Pb2CdSnTe4 [Cmmm]
functional: rSCAN
remark: doubtful: it includes the strain energy of another functional's geometry
formation energy per atom: -0.4 eV per atom

BaPd2Si [P63/mmc]
functional: PET-OMAD-S (machine-learned potential)
formation energy per atom: -0.7 eV per atom

MoPb3S6Se2 [C2/m]
functional: DFT-r2SCAN
formation energy per atom: -0.2 eV per atom

Ca2PtCuAl4 [Amm2]
functional: DFT-r2SCAN
formation energy per atom: -0.6 eV per atom